Simulation summary

We ran harmonic transition-state theory on optB88-vdW//rev-vdW-DF2 on the reaction C2H5* → CH3CH* + H* on Ir(100) (remark: the same calculation in rev-vdW-DF2 missed its lab check on barriers) and found that its log10 of the forward rate constant in s⁻¹ (200 °C) is 11.5, its log10 of the forward rate constant in s⁻¹ (300 °C) is 11.7, its log10 of the forward rate constant in s⁻¹ (400 °C) is 11.8 and its log10 of the backward rate constant in s⁻¹ (300 °C, per site at unit coverages) is 7.5.

We ran harmonic transition-state theory on RPBE//rev-vdW-DF2 on the reaction Rh(EtCp)(cod)* → Rh(cod)* + (EtCp)* on Rh(111) precovered with 1.3 (EtCp) per nm² (1.57 nm² cell, cod: 1,5-cyclooctadiene) (remark: the path may rise further; only an estimate, as no saddle converged; may be too fast, as any rise to the separated fragments isn't counted; the reactant is unbound in this method, so this means little) and found that its log10 of the forward rate constant in s⁻¹ (200 °C) is -2.3, its log10 of the forward rate constant in s⁻¹ (300 °C) is 0.3 and its log10 of the forward rate constant in s⁻¹ (400 °C) is 2.1.

We ran harmonic transition-state theory on rev-vdW-DF2 on the reaction Ru(EtCp)(dmpd)* → Ru(dmpd)* + (EtCp)* on Ru(0001) precovered with 1.3 dmpd per nm² (1.59 nm² cell, dmpd: 2,4-dimethylpentadienyl) (remark: this method missed its lab check on clean surfaces' barriers; the path may rise further; a lower path may have been missed; only an estimate, as no saddle converged; may be too fast, as any rise to the separated fragments isn't counted) and found that its log10 of the forward rate constant in s⁻¹ (200 °C) is -7.0, its log10 of the forward rate constant in s⁻¹ (300 °C) is -3.5, its log10 of the forward rate constant in s⁻¹ (400 °C) is -1.0 and its log10 of the reaction probability per collision from the gas (300 °C, if the layer doesn't block it) is -10.9.

We ran harmonic transition-state theory on rev-vdW-DF2 on the reaction HI* → H* + I* on Mo(110) precovered with 6.2 Br per nm² (1.12 nm² cell) (remark: this method missed its lab check on clean surfaces' barriers; the saddle is mainly another motion than the bond's breaking) and found that its log10 of the forward rate constant in s⁻¹ (200 °C) is 11.9, its log10 of the forward rate constant in s⁻¹ (300 °C) is 12.2, its log10 of the forward rate constant in s⁻¹ (400 °C) is 12.4 and its log10 of the backward rate constant in s⁻¹ (300 °C, per site at unit coverages) is -6.2.